Simulation summary

Task: estimate the LAK on r2SCAN geometries result for a Ga atom (bonded to 4 O; to 5 O without the defect; 2.46 Å from the defect) at an O vacancy (charge +2; the missing O was bonded to 1 In, 2 Ga and 1 Zn; nearest metals In at 2.4 Å, Ga at 2.5 Å, Zn at 2.5 Å, Ga at 2.7 Å and Ga at 3.3 Å) in low-density amorphous InGaZnO4 (5.53 g/cm³) (remark: such values missed their lab check; a learned potential made the glass).
Answer: ⁷¹Ga QCC (C_Q) 9.4 MHz

Q: What does RPBE//rev-vdW-DF2 give for the surface reaction HCOOH_ads → COOH_ads + H_ads on Ir(111) with 11.6 × 10¹⁴ cm⁻² of preadsorbed F (A = 1.03 nm²) (remark: not checked against measurements)?
A: The reaction energy for separately adsorbed reactants and products is -0.02 eV.

Task: estimate the scalar-relativistic r2SCAN result for an isolated O⁰–La⁰ atom pair (lowest electronic state identified) (remark: the basis may hold a barely bound electron too tightly).
Answer: energy spacing of the two most stable electronic configurations identified at an interatomic distance of 0.35 Å 0.29 eV

Task: estimate the r2SCAN-D4//ωB97X-D3(BJ) result for gaseous TiF4(PH3) (name: tetrafluoro(phosphine)titanium) (remark: not checked against measurements).
Answer: IE_v 10.97 eV, first adiabatic ionization energy (cation fragmented but still loosely held together) 9.50 eV, electron affinity at the fixed neutral geometry 0.39 eV, EA_ad (anion is a loosely bound fragment complex) 1.12 eV and VDE of the anion (dissociated into weakly bound fragments) 2.23 eV

Task: estimate the LC-ωPBE-D3(BJ)/SMD//B3LYP-D4 result for the aqueous reaction CH3C(O)OOH + H16Si10 (SMILES [SiH2]1[SiH]2[SiH2][SiH]3[SiH2][SiH]1[SiH2][SiH]([SiH2]2)[SiH2]3) → CH3COOH + H16OSi10 (SMILES O[Si]12[SiH2][SiH]3[SiH2][SiH]([SiH2][SiH]([SiH2]3)[SiH2]1)[SiH2]2) (non-ionized species at 1 mol·L⁻¹ in pure water, solvent not modeled explicitly) (remark: checked against only a few measurements).
Answer: G(products) − G(reactants) at 25 °C -399.4 kJ/mol

Q: What does ωB97M-V//ωB97X-D3(BJ) give for electron-impact ion-pair formation from gas-phase SnCl3(O2CH) giving SnCl2(O2CH)⁺ and Cl⁻ (remark: not checked against measurements)?
A: The minimum energy thermochemically required for the reaction at 0 K is 7.83 eV.

Q: What does r2SCAN+rVV10 give for one CH4 molecule in densified amorphous SiO2 (at one cell's bottleneck, in a ring of 9 Si and 9 O atoms, centred 2.17 Å from the nearest atom of the undisturbed glass, closest contact H to O 2.05 Å, at the transition state) (remark: the glass is a bond-switching model)?
A: The harmonic wavenumber ν̃ of the 7th highest guest mode in a rigid glass matrix is 1400 cm-1, the harmonic wavenumber ν̃ of the 8th highest guest mode in a rigid glass matrix is 1370 cm-1, the harmonic wavenumber ν̃ of the 9th highest guest mode in a rigid glass matrix is 1310 cm-1, the harmonic wavenumber ν̃ of the 10th highest guest mode in a rigid glass matrix is 680 cm-1, the harmonic wavenumber ν̃ of the 11th highest guest mode in a rigid glass matrix is 550 cm-1 and the harmonic wavenumber ν̃ of the 12th highest guest mode in a rigid glass matrix is 500 cm-1.

Q: What does rev-vdW-DF2//r2SCAN+rVV10 give for the reaction SiMe3(NMe2) → SiMe3* + NMe2* (dissociative adsorption) on bare Si(100), with buckled dimers (p(2×2)) (1.18 nm² cell) (remark: not checked against measurements)?
A: The energy of adsorption before reaction, with negative values for bound states is -1.54 eV and the ΔE_rxn from the separated reactants to the product is -2.34 eV.

Q: What does ωB97M-V//ωB97X-D3(BJ) give for the gas-phase dissociation SnMe3(CH2SiMe3) → SnMe3 + CH2SiMe3 (remark: not checked against measurements)?
A: The bond dissociation energy D_0 is 3.05 eV.

Task: estimate the ωB97M-V//r2SCAN+rVV10 result for the reaction BuSH → SBu* + H* (by S-H scission; BuSH = butanethiol) on amorphous HfO2 surface with 6.7 F atoms per nm² (supercell area of 1.19 nm²) (remark: r2SCAN+rVV10 missed its lab check on barriers; one patch of a glass that a learned potential made; the slab has a lower form).
Answer: transition-state energy relative to the separated reactants -0.43 eV

Q: What does HSE06 on r2SCAN geometries give for an O atom (bonded to 1 Ga and 2 Zn; 3.81 Å from the defect) at an O vacancy (charge 0; the missing O was bonded to 1 In, 1 Ga and 2 Zn; nearest metals Ga at 1.7 Å, Zn at 1.7 Å, Zn at 1.9 Å, In at 2.8 Å and Ga at 3.5 Å) in amorphous In-Ga-Zn oxide (In:Ga:Zn = 1:3:6) (remark: such values missed their lab check; a learned potential made the glass)?
A: The oxygen-17 quadrupolar coupling C_Q is 5.77 MHz.

Task: estimate the harmonic transition-state theory on r2SCAN+rVV10//rev-vdW-DF2 result for the reaction CH2CCH2* → CH2CCH* + H* on Ru(0001) (remark: the same calculation in rev-vdW-DF2 missed its lab check on barriers).
Answer: log10 k_fwd (s⁻¹) at 200 °C 9.4, log10 k_fwd (s⁻¹) at 300 °C 10.0, log10 k_fwd (s⁻¹) at 400 °C 10.5, log10 of the reverse rate constant in s⁻¹ at 300 °C, per site at unit coverages 4.1 and log10 of the reaction probability per gas-surface collision at 300 °C 0.0

Q: What does PBEsol + Boltzmann transport with a constant mean free path give for Y2Ni12As7 (P-6) (relaxed using the r2SCAN functional) (remark: not checked against measurements)?
A: The transverse ordinary magnetoresistance Δρ/ρ_0 (three-axis mean, B × mean free path = 100 T·nm) is 2.5 %, the transverse ordinary magnetoresistance Δρ/ρ_0 (three-axis mean, B × mean free path = 1000 T·nm) is 81 %, the three-axis-averaged longitudinal orbital magnetoresistance at Bλ = 100 T·nm is 1.2 % and the three-axis-averaged longitudinal orbital magnetoresistance at Bλ = 1000 T·nm is 23 %.

Q: What does r2SCAN + a Boltzmann size-effect model give for ZrSi2-type LuGe2 (single-crystalline, (110) top surface, in-plane current with I ⟂ [001], specularity parameter p = 0 at all surfaces) (remark: not checked against measurements; its bulk resistivity comes from a calculation that missed its lab check)?
A: The film resistivity ρ at t = 5 nm, T = 295 K is 68.0 μΩ-cm, the film resistivity ρ at t = 10 nm, T = 295 K is 56.0 μΩ-cm and the film resistivity ρ at t = 20 nm, T = 295 K is 50.0 μΩ-cm.

Q: What does RPBE on rescaled r2SCAN geometries give for F at a vacancy trap on the Al sublattice of NiAl (Pm-3m) (remark: not checked against measurements; the lone vacancy reconstructs, with one Ni atom moved from its own site to a site of Al)?
A: The base-10 logarithm of the number of vacancies per host atom needed to bind half of the fluorine atoms at 100 °C is -26.0, the base-10 logarithm of the number of vacancies per host atom needed to bind half of the fluorine atoms at 400 °C is -14.6 and the base-10 logarithm of the number of vacancies per host atom needed to bind half of the fluorine atoms at 800 °C is -9.3.

Q: What does HSE06 on r2SCAN+rVV10 geometries give for Ga-doped monoclinic Hf0.5Zr0.5O2 (P21/c) with Ga on 12.5% of cation sites and charge-compensating vacancies on 3.12% of O sites (fully relaxed Hf14Zr14Ga4O62 supercell, one special quasi-random structure) (remark: not checked against measurements)?
A: The top of the occupied states relative to that of the polar Pca2_1 phase, anion-aligned is 0.02 eV and the conduction band minimum relative to that of the polar Pca21 phase (aligned at the anions) is -0.07 eV.

Q: What does PBEsol ΔSCF on r2SCAN+rVV10 geometries give for a Si atom (in SiH; bonded to H, and to 3 Mo of the surface) of reacted SiH2Cl2 (split into SiH2 (on Mo) and 2 × Cl (on Mo)) on adsorbate-free Mo(110) (adsorbed at a surface density of 0.89 × 10¹⁴ per cm²) (remark: its lab check passed, but had no case like this; other products may be lower)?
A: The Si 2p3/2 core-level binding energy (CLBE, Fermi-level reference, aligned to one measured peak) is 99.17 eV.

Q: What does rev-vdW-DF2 give for TiSi2(111) (Strukturbericht C54, Si termination) with Cl on one top-plane Si site (a < b < c setting, Cl relaxes off-site) (remark: this method missed its lab check on pure metals; the clean surface is partly reconstructed)?
A: The E_sub (Cl from HCl(g) − ½H2(g), Si to Si(s)) is -1.13 eV and the segregation energy E_seg with respect to the same type of site at a depth of 4.4 Å (negative if this site is favoured) is -3.05 eV.

Q: What does PBEsol on rescaled r2SCAN geometries (VASP) give for nitrogen on a phosphorus site at an antiphase domain boundary lying on (110) in GaP (F-43m) (laterally shifted from the ideal geometry, q = 0, referenced to the corresponding bulk site) (remark: not checked against measurements; the reference site may not be converged)?
A: The E_site at d = 1.0 Å from the fault center (neighbors: 1 P, 3 Ga) is 0.225 eV and the site energy ΔE for 4-fold Ga coordination, 2.9 Å from the central plane of the planar defect is -0.206 eV.

Q: What does r2SCAN ΔSCF on r2SCAN+rVV10 geometries give for a C atom (bonded to 3 H and C) of intact adsorbed acetic acid on pristine (-111) facet of m-ZrO2 (adsorbed at a surface density of 0.75 × 10¹⁴ per cm²) (remark: not checked against measurements; at best metastable, as a reacted form is lower)?
A: The C 1s BE shift (reference: C attached to C and 3 H in AcOH vapor) is -1.33 eV, the ΔBE_initial-state(C 1s) vs. C bonded to 3 H and C in AcOH(g) is 0.08 eV and the final-state contribution to the C 1s core-level shift relative to C bonded to 3 H and C in gas-phase AcOH is -1.41 eV.

Q: What does optB88-vdW//rev-vdW-DF2 give for cyclo[CH(SiCl3)CHCHCHCH] adsorbed on Si-terminated hexagonal MoSi2(10-11) (remark: the same calculation in rev-vdW-DF2 missed its lab check on binding energies)?
A: The harmonic free energy of adsorption at 10 Pa and 200 °C is 0.03 eV, the harmonic free energy of adsorption at 10 Pa and 300 °C is 0.32 eV and the harmonic free energy of adsorption at 10 Pa and 400 °C is 0.62 eV.

Q: What does transition-state theory on HSE06-D3(BJ)//r2SCAN+rVV10 give for the reaction EtOH → OEt* + H* (by O-H scission; EtOH = ethanol) on OH-terminated a-MoO3 (4.1 OH/nm²) as a model for molybdenum native oxide (cell footprint 1.46 nm², gas pressure set to 10 Pa) (remark: r2SCAN+rVV10 missed its lab check on sticking probabilities; a lower path may exist; one patch of a glass that a learned potential made; the product can fall back, so it assumes a further step that takes 1 s; with estimated vibrations)?
A: The log10(r_net / s⁻¹) per site at 150 °C, competing reactions neglected is -5.1, the log10(r_net / s⁻¹) per site at 250 °C, competing reactions neglected is -6.7, the log10(r_net / s⁻¹) per site at 350 °C, competing reactions neglected is -7.8 and the log10(r_net / s⁻¹) per site at 450 °C, competing reactions neglected is -8.6.

Task: estimate the optB88-vdW//rev-vdW-DF2 result for the reaction SiCH2CHCH2(a) → CH2CHCH2(a) + Si(a) on CoSi2(111) (Si termination) (remark: the same calculation in rev-vdW-DF2 missed its lab check).
Answer: activation barrier relative to the adsorbed reactant 0.49 eV

Q: What does harmonic transition-state theory on RPBE//rev-vdW-DF2 give for Ta(NH2)Cl2_ad + H_ad → Ta(NH2)Cl_ad + HCl_ad on TaN(10-11) (ε phase, N-terminated) (remark: a much lower path may exist; the saddle is mainly another motion than the bond's breaking; a reactant or product has no intact minimum)?
A: The log10 of the forward rate constant in site⁻¹ s⁻¹ at 200 °C and unit coverages is -16.4, the log10 of the forward rate constant in site⁻¹ s⁻¹ at 300 °C and unit coverages is -11.0 and the log10 of the forward rate constant in site⁻¹ s⁻¹ at 400 °C and unit coverages is -7.2.